First-principles data

compound & system & theory & remark & result \\
\hline
amorphous SiO$_{2}$ with one OH group per six Si atoms (Si$_{36}$O$_{75}$H$_{6}$ model) & one N2 molecule, at one cell's bottleneck, centred 2.33 Å from the nearest atom of the undisturbed glass, closest contact N to O 2.66 Å & rev-vdW-DF2 on r2SCAN+rVV10 geometries & not checked against measurements; the glass is a bond-switching model & E$_{TS}$ − E$_{gas}$ for permeation (TS: highest point of the easiest path through the glass, gas: free-gas reference state) 0.45 eV; diffusion barrier (highest point on the lowest-barrier path through the glass, relative to the lowest-energy site) 0.74 eV \\
amorphous carbon-doped silicon oxide (SiCOH) with a methyl/Si molar ratio of two thirds (represented by Si$_{27}$C$_{18}$O$_{45}$H$_{54}$) & one Ne atom & r2SCAN+rVV10 & not checked against measurements; the glass is a bond-switching model; in some cells a lower path may be missing, or the top is approximate, as no saddle converged & median percolation barrier for permeation through 5 glass cells, each measured from the free gas 0.02 eV; zero-point-corrected permeation barrier (maximum along the most favorable pathway through the glass, referenced to the isolated gas-phase species, median of 5 simulation cells) 0.03 eV; 5-cell median of the bottleneck energy on the easiest diffusion path through the glass, relative to the most stable site 0.16 eV; diffusion barrier including zero-point energy, from the lowest-energy site to the top of the easiest path through the glass (median over 5 cells) 0.17 eV \\
organosilicate glass (SiCOH) with 25% of the bridging O atoms replaced by CH$_{2}$ (Si$_{32}$C$_{16}$O$_{48}$H$_{32}$ supercell) & one HCl molecule, at one cell's bottleneck, in a ring of 9 Si, 3 C and 6 O atoms, centred 0.81 Å from the nearest atom of the undisturbed glass, closest contact H to O 1.61 Å & rev-vdW-DF2 on r2SCAN+rVV10 geometries & not checked against measurements; the glass is a bond-switching model; the top is approximate, as no saddle converged & E$_{TS}$ − E$_{gas}$ for permeation (TS: highest point of the easiest path through the glass, gas: free-gas reference state) 1.07 eV; diffusion barrier (highest point on the lowest-barrier path through the glass, relative to the lowest-energy site) 1.53 eV \\
non-crystalline Al$_{2}$SiO$_{5}$ & one H2O molecule, at one cell's bottleneck, in a ring of 4 Al, 2 Si and 6 O atoms, centred 1.54 Å from the nearest atom of the undisturbed glass, closest contact H to O 1.48 Å & r2SCAN+rVV10 & not checked against measurements; a learned potential made the glass; bonds of the glass change; for the intact gas, which may also react with the glass; a lower path may be missing & E$_{TS}$ − E$_{gas}$ for permeation (TS: highest point of the easiest path through the glass, gas: free-gas reference state) 0.46 eV; diffusion barrier (highest point on the lowest-barrier path through the glass, relative to the lowest-energy site) 1.96 eV; ΔE$_{ZPE}$ for the barrier to permeation 0.14 eV \\
hydrogenated a-SiC containing 42 atom % H (Si$_{40}$C$_{44}$H$_{60}$ supercell) & one Ar atom, at one cell's bottleneck, centred 1.6 Å from the nearest atom of the undisturbed glass, closest contact Ar to H 2.02 Å & r2SCAN+rVV10 & not checked against measurements; the glass is a bond-switching model & E$_{TS}$ − E$_{gas}$ for permeation (TS: highest point of the easiest path through the glass, gas: free-gas reference state) 1.36 eV; diffusion barrier (highest point on the lowest-barrier path through the glass, relative to the lowest-energy site) 1.30 eV; ΔE$_{ZPE}$ for the barrier to permeation 0.03 eV \\
non-crystalline HfO$_{2}$ & one Ar atom, at one cell's bottleneck, in a ring of 4 Hf and 4 O atoms, centred 2.03 Å from the nearest atom of the undisturbed glass, closest contact Ar to O 2.41 Å & r2SCAN+rVV10 & not checked against measurements; a learned potential made the glass; bonds of the glass change; a lower path may be missing & E$_{TS}$ − E$_{gas}$ for permeation (TS: highest point of the easiest path through the glass, gas: free-gas reference state) 4.18 eV; diffusion barrier (highest point on the lowest-barrier path through the glass, relative to the lowest-energy site) 2.76 eV; ΔE$_{ZPE}$ for the barrier to permeation 0.04 eV \\
non-crystalline Si$_{2}$N$_{2}$O & one Ar atom, at one cell's bottleneck, in a ring of 6 Si, 5 N and 1 O atoms, centred 1.82 Å from the nearest atom of the undisturbed glass, closest contact Ar to N 2.39 Å & rev-vdW-DF2 on r2SCAN+rVV10 geometries & not checked against measurements; a learned potential made the glass & E$_{TS}$ − E$_{gas}$ for permeation (TS: highest point of the easiest path through the glass, gas: free-gas reference state) 4.47 eV; diffusion barrier (highest point on the lowest-barrier path through the glass, relative to the lowest-energy site) 3.47 eV \\
non-crystalline Si$_{4}$O$_{5}$N$_{2}$ & one HF molecule, at one cell's bottleneck, centred 1.86 Å from the nearest atom of the undisturbed glass, closest contact H to O 1.43 Å & r2SCAN on r2SCAN+rVV10 geometries & not checked against measurements; a learned potential made the glass; for the intact gas, which may also react with the glass; the gas reacts beyond the saddle & E$_{TS}$ − E$_{gas}$ for permeation (TS: highest point of the easiest path through the glass, gas: free-gas reference state) 0.39 eV; diffusion barrier (highest point on the lowest-barrier path through the glass, relative to the lowest-energy site) 0.82 eV \\
hydrogenated amorphous carbon (a-C:H, 36 at.% H, C$_{96}$H$_{54}$ cell) & one Xe atom, at one cell's bottleneck, centred 1.63 Å from the nearest atom of the undisturbed glass, closest contact Xe to H 2.22 Å & rev-vdW-DF2 on r2SCAN+rVV10 geometries & not checked against measurements; the glass is a bond-switching model & E$_{TS}$ − E$_{gas}$ for permeation (TS: highest point of the easiest path through the glass, gas: free-gas reference state) 3.64 eV; diffusion barrier (highest point on the lowest-barrier path through the glass, relative to the lowest-energy site) 4.07 eV \\
low-density non-crystalline SiO$_{2}$ & one CO molecule, at one cell's bottleneck, in a ring of 10 Si and 10 O atoms, centred 2.86 Å from the nearest atom of the undisturbed glass, closest contact O to O 2.92 Å & r2SCAN on r2SCAN+rVV10 geometries & not checked against measurements; the glass is a bond-switching model & E$_{TS}$ − E$_{gas}$ for permeation (TS: highest point of the easiest path through the glass, gas: free-gas reference state) 0.02 eV; diffusion barrier (highest point on the lowest-barrier path through the glass, relative to the lowest-energy site) 0.13 eV \\
borophosphosilicate glass (Si$_{28}$B$_{6}$P$_{4}$O$_{75}$, B:P:Si = 3:2:14) & one Xe atom & rev-vdW-DF2 on r2SCAN+rVV10 geometries & not checked against measurements; the glass is a bond-switching model; in some cells a lower path may be missing, or counted from a lower form of the glass & median percolation barrier for permeation through 5 glass cells, each measured from the free gas 2.33 eV; 5-cell median of the bottleneck energy on the easiest diffusion path through the glass, relative to the most stable site 2.28 eV \\
amorphous BN with sp² bonding & one Ar atom, at one cell's bottleneck, in a ring of 8 B and 8 N atoms, centred 1.28 Å from the nearest atom of the undisturbed glass, closest contact Ar to B 2.43 Å & r2SCAN+rVV10 & not checked against measurements; the glass is a bond-switching model; bonds of the glass change & E$_{TS}$ − E$_{gas}$ for permeation (TS: highest point of the easiest path through the glass, gas: free-gas reference state) 3.42 eV; diffusion barrier (highest point on the lowest-barrier path through the glass, relative to the lowest-energy site) 3.69 eV; ΔE$_{ZPE}$ for the barrier to permeation 0.03 eV \\
hydrogenated amorphous silicon nitride (SiN:H) with 20% H (modelled as Si44N62H26) & one H2 molecule, at one cell's bottleneck, in a ring of 10 Si and 10 N atoms, centred 1.68 Å from the nearest atom of the undisturbed glass, closest contact H to H 1.94 Å & rev-vdW-DF2 on r2SCAN+rVV10 geometries & not checked against measurements; the glass is a bond-switching model & E$_{TS}$ − E$_{gas}$ for permeation (TS: highest point of the easiest path through the glass, gas: free-gas reference state) 0.54 eV; diffusion barrier (highest point on the lowest-barrier path through the glass, relative to the lowest-energy site) 0.71 eV \\
fluorosilicate glass (SiOF) with 7% F (modelled as Si36F8O68) & one H2O molecule, at one cell's bottleneck, in a ring of 7 Si and 7 O atoms, centred 2.08 Å from the nearest atom of the undisturbed glass, closest contact H to O 2.17 Å & r2SCAN on r2SCAN+rVV10 geometries & not checked against measurements; the glass is a bond-switching model; one of the path's saddles is unconfirmed, so the barrier may be too low & E$_{TS}$ − E$_{gas}$ for permeation (TS: highest point of the easiest path through the glass, gas: free-gas reference state) 0.19 eV; diffusion barrier (highest point on the lowest-barrier path through the glass, relative to the lowest-energy site) 0.58 eV \\
silicon-rich hydrogenated amorphous silicon nitride (SiN:H) with 13% H (modelled as Si52N56H16) & one H2O molecule & r2SCAN on r2SCAN+rVV10 geometries & not checked against measurements; the glass is a bond-switching model; for the intact gas, which may also react with the glass; may be too low, as a cell with no path isn't counted & barrier to permeation (highest point of the easiest path through the glass, relative to the free gas, median from one cell) 4.43 eV; barrier to diffusion (highest point of the easiest path through the glass, relative to the lowest site, median from one cell) 4.82 eV \\
amorphous hydrogenated silicon carbonitride (a-SiCN:H) containing 21 at.% hydrogen (Si$_{46}$N$_{32}$C$_{26}$H$_{28}$ model) & one HF molecule, at one cell's bottleneck, centred 1.75 Å from the nearest atom of the undisturbed glass, closest contact F to H 1.82 Å & r2SCAN+rVV10 & not checked against measurements; the glass is a bond-switching model; for the intact gas, which may also react with the glass; the gas reacts beyond the saddle; one of the path's saddles is unconfirmed, so the barrier may be too low & E$_{TS}$ − E$_{gas}$ for permeation (TS: highest point of the easiest path through the glass, gas: free-gas reference state) 0.33 eV; diffusion barrier (highest point on the lowest-barrier path through the glass, relative to the lowest-energy site) 1.11 eV; ΔE$_{ZPE}$ for the barrier to permeation 0.05 eV \\
SiCO glass without hydrogen (carbon content 9 at.%, represented by Si$_{42}$C$_{10}$O$_{64}$) & one CO molecule, at one cell's bottleneck, in a ring of 12 Si, 1 C and 11 O atoms, centred 2.84 Å from the nearest atom of the undisturbed glass, closest contact C to O 2.85 Å & PBE0-D3(BJ) on r2SCAN+rVV10 geometries & not checked against measurements; the glass is a bond-switching model; for the intact gas, which may also react with the glass & E$_{TS}$ − E$_{gas}$ for permeation (TS: highest point of the easiest path through the glass, gas: free-gas reference state) -0.15 eV; diffusion barrier (highest point on the lowest-barrier path through the glass, relative to the lowest-energy site) 0.19 eV \\
amorphous organosilicate dielectric (SiCOH) averaging 0.33 methyl groups per silicon atom (simulated as Si$_{30}$C$_{10}$O$_{55}$H$_{30}$) & one triplet O2 molecule, at one cell's bottleneck, centred 1.66 Å from the nearest atom of the undisturbed glass, closest contact O to H 2.32 Å & rev-vdW-DF2 on r2SCAN+rVV10 geometries & not checked against measurements; the glass is a bond-switching model; the search can miss sites where the gas takes an electron or reacts; what the saddle joins is unconfirmed; the top is approximate, as no saddle converged & E$_{TS}$ − E$_{gas}$ for permeation (TS: highest point of the easiest path through the glass, gas: free-gas reference state) 0.36 eV; diffusion barrier (highest point on the lowest-barrier path through the glass, relative to the lowest-energy site) 0.57 eV \\
non-crystalline Si$_{3}$N$_{4}$ & one Kr atom, at one cell's bottleneck, in a ring of 5 Si and 5 N atoms, centred 1.68 Å from the nearest atom of the undisturbed glass, closest contact Kr to Si 2.39 Å & rev-vdW-DF2 on r2SCAN+rVV10 geometries & not checked against measurements; a learned potential made the glass; bonds of the glass change; a lower path may be missing & E$_{TS}$ − E$_{gas}$ for permeation (TS: highest point of the easiest path through the glass, gas: free-gas reference state) 8.66 eV; diffusion barrier (highest point on the lowest-barrier path through the glass, relative to the lowest-energy site) 6.99 eV \\
non-crystalline Nb$_{2}$O$_{5}$ & one H2 molecule, at one cell's bottleneck, in a ring of 6 Nb and 6 O atoms, centred 2.01 Å from the nearest atom of the undisturbed glass, closest contact H to O 2.27 Å & rev-vdW-DF2 on r2SCAN+rVV10 geometries & not checked against measurements; a learned potential made the glass; bonds of the glass change & E$_{TS}$ − E$_{gas}$ for permeation (TS: highest point of the easiest path through the glass, gas: free-gas reference state) 0.23 eV; diffusion barrier (highest point on the lowest-barrier path through the glass, relative to the lowest-energy site) 0.40 eV \\
amorphous SiOCN with 11% H (modelled as Si40O40N18C10H14) & one Kr atom, at one cell's bottleneck, in a ring of 7 Si, 2 N and 5 O atoms, centred 1.83 Å from the nearest atom of the undisturbed glass, closest contact Kr to O 2.57 Å & r2SCAN on r2SCAN+rVV10 geometries & not checked against measurements; the glass is a bond-switching model & E$_{TS}$ − E$_{gas}$ for permeation (TS: highest point of the easiest path through the glass, gas: free-gas reference state) 3.76 eV; diffusion barrier (highest point on the lowest-barrier path through the glass, relative to the lowest-energy site) 3.87 eV \\
amorphous ZrSiO4 & one He atom, at one cell's bottleneck, in a ring of 3 Zr, 2 Si and 5 O atoms, centred 1.99 Å from the nearest atom of the undisturbed glass, closest contact He to O 2.15 Å & PBE0-D3(BJ) on r2SCAN+rVV10 geometries & the same calculation in r2SCAN+rVV10 missed its lab check on average over such films; a learned potential made the glass & E$_{TS}$ − E$_{gas}$ for permeation (TS: highest point of the easiest path through the glass, gas: free-gas reference state) 0.68 eV; diffusion barrier (highest point on the lowest-barrier path through the glass, relative to the lowest-energy site) 0.72 eV \\
amorphous SiBCN with 8% H (modelled as Si28B24N54C8H10) & one CO2 molecule, at one cell's bottleneck, in a ring of 7 Si, 4 B, 1 C and 10 N atoms, centred 2.17 Å from the nearest atom of the undisturbed glass, closest contact O to H 2.05 Å & rev-vdW-DF2 on r2SCAN+rVV10 geometries & not checked against measurements; the glass is a bond-switching model; for the intact gas, which may also react with the glass & E$_{TS}$ − E$_{gas}$ for permeation (TS: highest point of the easiest path through the glass, gas: free-gas reference state) 1.02 eV; diffusion barrier (highest point on the lowest-barrier path through the glass, relative to the lowest-energy site) 1.51 eV \\
Si$_{22}$C$_{22}$O$_{33}$H$_{66}$ supercell representing low-k OSG (SiCOH) with one terminal methyl per Si & one N2 molecule, at one cell's bottleneck, centred 1.55 Å from the nearest atom of the undisturbed glass, closest contact N to H 2.46 Å & r2SCAN on r2SCAN+rVV10 geometries & not checked against measurements; the glass is a bond-switching model; what the saddle joins is unconfirmed; the top is approximate, as no saddle converged & E$_{TS}$ − E$_{gas}$ for permeation (TS: highest point of the easiest path through the glass, gas: free-gas reference state) 0.45 eV; diffusion barrier (highest point on the lowest-barrier path through the glass, relative to the lowest-energy site) 0.46 eV \\
non-crystalline ZrO$_{2}$ & one Kr atom, at one cell's bottleneck, in a ring of 5 Zr and 5 O atoms, centred 1.68 Å from the nearest atom of the undisturbed glass, closest contact Kr to O 2.55 Å & r2SCAN+rVV10 & not checked against measurements; a learned potential made the glass; bonds of the glass change; a lower path may be missing & E$_{TS}$ − E$_{gas}$ for permeation (TS: highest point of the easiest path through the glass, gas: free-gas reference state) 6.54 eV; diffusion barrier (highest point on the lowest-barrier path through the glass, relative to the lowest-energy site) 4.07 eV; ΔE$_{ZPE}$ for the barrier to permeation 0.03 eV \\
amorphous Ta2O5 & one Ar atom, at one cell's bottleneck, in a ring of 5 Ta and 5 O atoms, centred 0.56 Å from the nearest atom of the undisturbed glass, closest contact Ar to O 2.55 Å & r2SCAN+rVV10 & not checked against measurements; a learned potential made the glass; bonds of the glass change & E$_{TS}$ − E$_{gas}$ for permeation (TS: highest point of the easiest path through the glass, gas: free-gas reference state) 2.93 eV; diffusion barrier (highest point on the lowest-barrier path through the glass, relative to the lowest-energy site) 2.69 eV; ΔE$_{ZPE}$ for the barrier to permeation 0.04 eV \\
a-Si:H (10% H, H$_{12}$Si$_{108}$ cell) & one HF molecule, at one cell's bottleneck, in a ring of 7 Si atoms, centred 1.93 Å from the nearest atom of the undisturbed glass, closest contact H to Si 1.87 Å & r2SCAN on r2SCAN+rVV10 geometries & not checked against measurements; a learned potential made the glass; for the intact gas, which may also react with the glass & E$_{TS}$ − E$_{gas}$ for permeation (TS: highest point of the easiest path through the glass, gas: free-gas reference state) 2.69 eV; diffusion barrier (highest point on the lowest-barrier path through the glass, relative to the lowest-energy site) 2.96 eV \\
glassy phosphosilicate network of composition Si$_{32}$P$_{4}$O$_{74}$ with 0.125 P atoms per Si & one HCl molecule, at one cell's bottleneck, in a ring of 8 Si and 8 O atoms, centred 2.17 Å from the nearest atom of the undisturbed glass, closest contact H to O 2.29 Å & rev-vdW-DF2 on r2SCAN+rVV10 geometries & not checked against measurements; the glass is a bond-switching model; for the intact gas, which may also react with the glass & E$_{TS}$ − E$_{gas}$ for permeation (TS: highest point of the easiest path through the glass, gas: free-gas reference state) 1.23 eV; diffusion barrier (highest point on the lowest-barrier path through the glass, relative to the lowest-energy site) 1.67 eV \\
amorphous Zr2Al2O7 & one He atom, at one cell's bottleneck, in a ring of 1 Al, 3 Zr and 4 O atoms, centred 1.63 Å from the nearest atom of the undisturbed glass, closest contact He to O 1.90 Å & r2SCAN+rVV10 & not checked against measurements; a learned potential made the glass & E$_{TS}$ − E$_{gas}$ for permeation (TS: highest point of the easiest path through the glass, gas: free-gas reference state) 1.94 eV; diffusion barrier (highest point on the lowest-barrier path through the glass, relative to the lowest-energy site) 1.45 eV; ΔE$_{ZPE}$ for the barrier to permeation 0.09 eV \\
non-crystalline AlN & one Kr atom, at one cell's bottleneck, centred 0.98 Å from the nearest atom of the undisturbed glass, closest contact Kr to Al 2.46 Å & r2SCAN on r2SCAN+rVV10 geometries & not checked against measurements; a learned potential made the glass; bonds of the glass change; a lower path may be missing & E$_{TS}$ − E$_{gas}$ for permeation (TS: highest point of the easiest path through the glass, gas: free-gas reference state) 9.57 eV; diffusion barrier (highest point on the lowest-barrier path through the glass, relative to the lowest-energy site) 5.62 eV \\
amorphous HfSiO4 & one triplet O2 molecule & PBE0-D3(BJ) on r2SCAN+rVV10 geometries & not checked against measurements; a learned potential made the glass; the search can miss sites where the gas takes an electron or reacts; in some cells the energy may include a settling of the glass & median percolation barrier for permeation through 5 glass cells, each measured from the free gas 1.49 eV; 5-cell median of the bottleneck energy on the easiest diffusion path through the glass, relative to the most stable site 1.49 eV \\